Compound & System & Functional & Remark & Result \\
\hline
diamond(111), with one H on each top C atom, after replacing 9.1 H per nm² by Cl & periodic surface cell, 0.88 nm² in area & HSE06//r2SCAN+rVV10 & r2SCAN+rVV10 missed its lab check on level shifts & highest occupied level of the slab's upper half (relative to vacuum) -6.53 eV; lowest unoccupied level of the slab's upper half (relative to vacuum) -1.37 eV \\
O at an interstitial site near the interface between the MoS$_2$ monolayer and its amorphous HfO$_2$ overlayer & 0.1 Å into the monolayer MoS2 from interface 2, bonded to 3 Hf at charge +2, bonded to 3 Hf at charge -2 & TASK & one site in one model; includes a wider rearrangement of the stack; the defect moves or rebonds away from this site; the same calculation in HSE06 missed its lab check & effective correlation energy U (charge +1) -0.84 eV \\